First-principles data

compound, space group, theory, volume [Å³/atom]
Nb8TaW3, "C2/m, No. 12", TM, 17.2
LaRh, "P21/m, No. 11", r2SCAN, 23.6